Computed values

At the PBEsol level, VHf24Ge15 (Imm2) shows a volume of 18 A^3/atom. According to r2SCAN, KAuTl (Pnma) has a volume of 29 A^3/atom.